Simulation summary

## rutile SnO2 in P42/mnm, Al on Sn's site next to Ga on Sn's site, charge -1, spin 1/2, about Cs symmetry, nucleus: Sn with 6 O at 2.04 to 2.11 Å, 3.6 Å from the atom with the most spin
DD-PBE0 on HSE06 geometries results
remark: the isotropic part lacks core polarization
isotropic component of the tin-119 hyperfine tensor: 13.8 MHz
A_dip(¹¹⁹Sn) (A∥ = A_iso + 2A_dip): -0.50 MHz